At the PBE level, CrTa in Cmmm (on the lattice of GaTa) shows a mean nearest-neighbour distance of 2.772 angstrom and an avg. NN distance at the Cr site (12 neighbors) of 2.893 angstrom. At the PBEsol level, a sheet of Sr2FeO2I2 shows a mean nearest-neighbour distance of 2.547 angstrom, a distance between the outermost atomic planes of 6.557 angstrom, a unit-cell edge length a of 4.058 angstrom and an avg. NN distance at the Fe site (4 neighbors) of 2.029 angstrom. According to PBEsol, a free-standing 2D crystal of S4SeSn4Te3 (+2% biaxial strain in its plane) has a mean nearest-neighbour distance of 2.709 angstrom, a distance between the outermost atomic planes of 3.238 angstrom, a shortest center-to-vertex distance in the Se coordination polyhedron of 2.706 angstrom and a longest Se–neighbour distance in the first coordination sphere of 2.706 angstrom. At the PBEsol level, C5Nb2Ta3 in R-3m (+1% biaxial strain in the (0001) plane, other dimensions held) shows a mean nearest-neighbour distance of 2.233 angstrom, a shortest center-to-vertex distance in the Nb coordination polyhedron of 2.236 angstrom and a longest Nb–neighbour distance in the first coordination sphere of 2.248 angstrom. According to PBEsol, a sheet of BiSbI6 (+0.8% biaxial strain in its plane) has a mean nearest-neighbour distance of 3.025 angstrom, a distance between the outermost atomic planes of 3.558 angstrom, a shortest center-to-vertex distance in the I coordination polyhedron of 3.017 angstrom and a longest I–neighbour distance in the first coordination sphere of 3.076 angstrom. According to PBEsol, zeta-C3Nb4 (-1.5% uniaxial strain along [11-20], other dimensions held) has a mean nearest-neighbour distance of 2.168 angstrom, a shortest center-to-vertex distance in the Nb coordination polyhedron of 2.137 angstrom and a longest Nb–neighbour distance in the first coordination sphere of 2.229 angstrom. According to PBEsol, Cu4In3O8Sc in P2/m (on the lattice of Cu4In3GaO8) has a mean nearest-neighbour distance of 1.895 angstrom and an avg. NN distance at the Sc site (6 neighbors) of 2.108 angstrom. According to PBEsol, As2Br2MnV in Pm (+1.5% shear strain between [010] and [001]) has a mean nearest-neighbour distance of 2.437 angstrom, a shortest center-to-vertex distance in the As coordination polyhedron of 2.373 angstrom and a longest As–neighbour distance in the first coordination sphere of 2.427 angstrom. At the PBEsol level, L12 Fe3Pt in Pm-3m (+2.4% biaxial strain in the (001) plane, other dimensions held) shows a mean nearest-neighbour distance of 2.639 angstrom, a shortest center-to-vertex distance in the Fe coordination polyhedron of 2.639 angstrom and a longest Fe–neighbour distance in the first coordination sphere of 2.670 angstrom. According to rev-vdW-DF2, OPb2S in P-4m2 (on the lattice of Sn2OS) has a mean nearest-neighbour distance of 2.565 angstrom and an avg. NN distance at the Pb site (4 neighbors) of 2.565 angstrom. According to PBE+D3(BJ), Mg2PBr in R3m (on the lattice of Mg2PI) has a mean nearest-neighbour distance of 2.510 angstrom and an avg. NN distance at the Br site (3 neighbors) of 2.775 angstrom. At the PBE level, Al4AsP3 in Cm (+3.6% biaxial strain in the (001) plane, other dimensions held) shows a mean nearest-neighbour distance of 2.440 angstrom, a shortest center-to-vertex distance in the P coordination polyhedron of 2.412 angstrom and a longest P–neighbour distance in the first coordination sphere of 2.467 angstrom. According to r2SCAN+D3(BJ), SiPCl in P1 (+1.6% uniaxial strain along [001], other dimensions held) has a mean nearest-neighbour distance of 2.078 angstrom, a shortest center-to-vertex distance in the Si coordination polyhedron of 2.051 angstrom and a longest Si–neighbour distance in the first coordination sphere of 2.149 angstrom. At the PBEsol level, SrCoO3 in Pm-3m (on the lattice of CaCoO3) shows a mean nearest-neighbour distance of 2.005 angstrom and an avg. NN distance at the Sr site (12 neighbors) of 2.619 angstrom. According to LDA, MnSe in Pmc21 (-3% uniaxial strain along [100], other dimensions held) has a mean nearest-neighbour distance of 2.377 angstrom, a shortest center-to-vertex distance in the Se coordination polyhedron of 2.377 angstrom and a longest Se–neighbour distance in the first coordination sphere of 2.393 angstrom. At the PBE level, N6Nb5Zr in P-3m1 (on the lattice of Hf5ZrN6) shows a mean nearest-neighbour distance of 2.264 angstrom and an avg. NN distance at the Nb site (6 neighbors) of 2.265 angstrom. At the PBEsol level, a free-standing 2D crystal of Bi2SrTe4 shows a mean nearest-neighbour distance of 3.138 angstrom, a distance between the outermost atomic planes of 11.39 angstrom, a unit-cell edge length a of 4.431 angstrom and an avg. NN distance at the Sr site (6 neighbors) of 3.264 angstrom. At the PBE level, ThCr2Si2-type As2LaPd2 (on the lattice of SrPd2As2) shows a mean nearest-neighbour distance of 2.731 angstrom and an avg. NN distance at the La site (16 neighbors) of 3.401 angstrom. According to PBEsol, zinc blende cadmium oxide (+2% biaxial strain in the (110) plane, other dimensions held) has a mean nearest-neighbour distance of 2.226 angstrom, a shortest center-to-vertex distance in the O coordination polyhedron of 2.226 angstrom and a longest O–neighbour distance in the first coordination sphere of 2.227 angstrom. At the PBEsol level, a free-standing 2D crystal of Sb2SnTe4 shows a mean nearest-neighbour distance of 3.032 angstrom, a distance between the outermost atomic planes of 11.00 angstrom, a unit-cell edge length a of 4.279 angstrom and an avg. NN distance at the Sn site (6 neighbors) of 3.109 angstrom. According to PBE, Ag2CoCu5 in P3m1 (-2.25% uniaxial strain along [1-100], other dimensions held) has a mean nearest-neighbour distance of 2.561 angstrom, a shortest center-to-vertex distance in the Co coordination polyhedron of 2.525 angstrom and a longest Co–neighbour distance in the first coordination sphere of 2.773 angstrom. According to PBEsol, CuNiS2Se2 in P2/m (+6.75% shear strain between [010] and [100]) has a mean nearest-neighbour distance of 2.277 angstrom, a shortest center-to-vertex distance in the Se coordination polyhedron of 2.365 angstrom and a longest Se–neighbour distance in the first coordination sphere of 2.436 angstrom. According to PBEsol, a free-standing 2D crystal of Pt3S5Se (+1.5% biaxial strain in its plane) has a mean nearest-neighbour distance of 2.401 angstrom, a distance between the outermost atomic planes of 2.510 angstrom, a shortest center-to-vertex distance in the Se coordination polyhedron of 2.492 angstrom and a longest Se–neighbour distance in the first coordination sphere of 2.492 angstrom. At the PBE level, CdMgS2 in P3m1 (+1% uniaxial strain along [1-100], other dimensions held) shows a mean nearest-neighbour distance of 2.501 angstrom, a shortest center-to-vertex distance in the Cd coordination polyhedron of 2.557 angstrom and a longest Cd–neighbour distance in the first coordination sphere of 2.576 angstrom.